DFT results

Within r²SCAN, MgY$_{2}$ in No. 139 ((100) in-plane biaxial strain of +0.75%) is found to have a density of states within about 0.2 eV of the Fermi level of 1.325 states/eV per atom, a mean Fermi velocity of 2.145 10⁵ m/s, an energy relative to the unstrained cell of 0.708 meV/atom and a mean in-plane stress, positive in tension of 0.461 GPa. Within HSE06, Al$_{2}$NiRu in No. 123 is found to have a density of states within about 0.2 eV of the Fermi level of 0.205 states/eV per atom, a mean Fermi velocity of 8.123 10⁵ m/s, a shear modulus (Hill average) of 116.2 GPa, a Young's modulus (Hill average) of 290.3 GPa, an elastic constant C11 of 335.4 GPa and an elastic constant C12 of 134.3 GPa. HfVS4 in P-3m1 was studied in r2SCAN+D3(BJ)-ATM, where its density of states within about 0.2 eV of the Fermi level equals 0.287 states/eV per atom, its spin polarisation near the Fermi level equals 91.70 %, its largest spin moment on one atom equals 1.177 μB and its orbital moment of the most magnetic element equals -0.016 μB. Within PBEsol, LaLuSi$_{2}$ in No. 38 is found to have a density of states within about 0.2 eV of the Fermi level of 0.688 states/eV per atom, a mean Fermi velocity of 3.234 10⁵ m/s, a shear modulus (Hill average) of 50.08 GPa, a Young's modulus (Hill average) of 125.4 GPa, a Poisson's ratio (Hill average) of 0.252 and a longitudinal speed of sound in a polycrystal of 4.682 km/s.